When the reaction O-ZrCl3* + H2O → O-ZrCl2(OH)* + HCl (co-reactant's ligand exchange; following O-H* + ZrCl4 → O-ZrCl3* + HCl; the grafted Zr is bonded to one O and one OH of the surface) on non-crystalline HfO2 bearing 6.7 surface OH groups per nm² (1.19 nm² cell) is calculated with r2SCAN+rVV10 (remark: one patch of a glass that a learned potential made; the saddle may be that of another motion), the calculated band gap E_g of the thin slab with surface states at the transition-state geometry is 4.26 eV. When the etch step (*Ge)(*GeH)2Ge• + FNO(g) → (*Ge)(*GeH)2GeF + NO(g) (the dangling bond taking F from FNO) on H-terminated Ge(110) (one H per surface Ge atom) (1.36 nm² cell) is calculated with HSE06-D3(BJ)//r2SCAN+rVV10 (remark: its k-points omit Γ, so the gap may be too wide), the calculated electronic gap of the starting thin slab model, counting surface states is 1.14 eV, the highest occupied orbital energy of the initial slab on the absolute vacuum scale is -5.04 eV, the position of the slab's lowest empty level prior to reaction, with the vacuum level set to zero is -3.90 eV, the calculated E_g (thin slab with surface states, after the step, any gaseous product desorbed) is 2.48 eV, the highest occupied eigenvalue of the reacted slab, referenced to the vacuum level, with no gas-phase products present is -5.35 eV and the E_LUMO of the reacted slab (E_vac = 0, any gas product removed) is -2.88 eV. When the reaction F* + H* → HF(g) (recombinative desorption) at the two atoms of one dimer (Si-F and Si-H) on (001)-oriented Si with an otherwise Cl-saturated 2×1 surface reconstruction (2.36 nm² cell) is calculated with HSE06-D3(BJ)//r2SCAN+rVV10 (remark: its k-points omit Γ, so the gap may be too wide; the saddle may be that of another motion), the calculated band gap E_g of the thin slab with surface states at the transition-state geometry is 1.86 eV. When the etch step Br2(g) → Br (on 1 As) + Br (on 1 In) (Br2 breaking its Br-Br bond) on bare InAs(110) (1.57 nm² cell) is calculated with HSE06-D3(BJ)//r2SCAN+rVV10 (remark: its k-points omit Γ, so the gap may be too wide), the calculated electronic gap of the starting thin slab model, counting surface states is 1.99 eV, the highest occupied orbital energy of the initial slab on the absolute vacuum scale is -5.54 eV, the position of the slab's lowest empty level prior to reaction, with the vacuum level set to zero is -3.55 eV and the calculated thin-slab band gap including surface states with the products adsorbed is 1.96 eV. We ran HSE06-D3(BJ)//r2SCAN+rVV10 on the reaction O-H* + SiMe3(NHSiMe3) + MeNH2 → O-SiMe3* + SiMe3(NH2) + MeNH2 (first ligand exchange) on α-cristobalite SiO2(101) at a hydroxyl coverage of 4.9 nm⁻² (one OH per silanol Si) (1.63 nm² cell) and found that its calculated E_gap (thin slab, incl. surface states, before reaction) is 7.75 eV, its top of the slab's occupied states referenced to vacuum before the step is -9.20 eV, its slab ε_LUMO referenced to the vacuum level (before reaction) is -1.44 eV, its calculated post-reaction bandgap of the thin slab with surface states included and any volatile product desorbed is 6.97 eV, its E_HOMO (slab, vs. vacuum, after reaction, any gas product removed) is -8.05 eV and its post-reaction slab LUMO (vs. vacuum, any volatile product removed) is -1.08 eV. We ran HSE06-D3(BJ)//r2SCAN+rVV10 on the reaction N-H* + B(OEt)3 → N-B(OEt)2* + EtOH (first ligand exchange) on β-Si3N4(0001) surface with 6.0 NH2/nm² and 6.0 NH/nm² (1.50 nm² cell) and found that its calculated E_gap (thin slab, incl. surface states, before reaction) is 4.14 eV, its top of the slab's occupied states referenced to vacuum before the step is -4.87 eV, its slab ε_LUMO referenced to the vacuum level (before reaction) is -0.73 eV, its calculated band gap E_g of the thin slab with surface states at the transition-state geometry is 4.28 eV, its calculated post-reaction bandgap of the thin slab with surface states included and any volatile product desorbed is 4.21 eV and its E_HOMO (slab, vs. vacuum, after reaction, any gas product removed) is -4.98 eV. We ran HSE06-D3(BJ)//r2SCAN+rVV10 on a neutral Sn atom on Al's site in clean (11-20) AlN (1.07 nm² cell) (remark: its k-points omit Γ, so the gap may be too wide; the reference has a trapped carrier, so it depends on that one's depth) and found that its calculated slab band gap with Sn in the top atomic layer is 1.84 eV, its slab HOMO level with Sn in the outermost atomic layer, relative to vacuum is -5.53 eV, its lowest unoccupied state of the slab with Sn in the first atomic layer, relative to E_vac is -3.69 eV, its calculated slab band gap including surface states, Sn in the second atomic layer is 1.19 eV, its highest occupied state of the slab with Sn in the second atomic layer, with respect to vacuum is -3.57 eV and its LUS of the slab with Sn in the second atomic layer vs. E_vac is -2.38 eV. We ran HSE06-D3(BJ)//r2SCAN+rVV10 on the etch step *InCl + HCl(g) → *InCl-Cl + H (on 1 As) (HCl splitting its H-Cl bond; once the site has reacted with 1 HCl) on clean (110) facet of In0.5Ga0.5As (1.46 nm² cell) (remark: its k-points omit Γ, so the gap may be too wide; the alloy is an ordered stand-in) and found that its calculated electronic gap of the starting thin slab model, counting surface states is 2.02 eV, its highest occupied orbital energy of the initial slab on the absolute vacuum scale is -5.84 eV and its position of the slab's lowest empty level prior to reaction, with the vacuum level set to zero is -3.83 eV. When the etch step *ZnF2 + HCl(g) → *ZnF2-Cl + H (on 1 F), where Cl is shared with Zn (HCl splitting its H-Cl bond) on fluorinated wurtzite ZnO (0001) surface carrying 5.6 bridging F atoms per nm² (1.08 nm² cell) is calculated with HSE06-D3(BJ)//r2SCAN+rVV10 (remark: the polar slab has an unscreened field), the calculated electronic gap of the starting thin slab model, counting surface states is 2.91 eV, the highest occupied orbital energy of the initial slab on the absolute vacuum scale is -7.64 eV and the position of the slab's lowest empty level prior to reaction, with the vacuum level set to zero is -4.73 eV. We ran HSE06-D3(BJ)//r2SCAN+rVV10 on the etch step (*NH)2(*O)Si(OH) + H2O(g) + H2O(g) → (*NH)2Si(OH)2 + *OH + H2O(g) (H2O breaking the Si-O back bond, with a second H2O as the proton's relay) on amorphous Si2N2O surface with 1.7 NH2/nm², 3.4 OH/nm² and 3.4 NH/nm² (at the Si that starts bonded to O at 1.62, O at 1.66, N at 1.70 and N at 1.73 Å, whose 1.66 Å bond breaks, 1.18 nm² cell) (remark: its edge-sharing tetrahedra may be unusually reactive; one patch of a glass that a learned potential made; one site of one small amorphous model; the surface is metastable, as it has a lower form) and found that its calculated E_g (thin slab with surface states, after the step, any gaseous product desorbed) is 5.18 eV, its highest occupied eigenvalue of the reacted slab, referenced to the vacuum level, with no gas-phase products present is -6.61 eV and its E_LUMO of the reacted slab (E_vac = 0, any gas product removed) is -1.43 eV.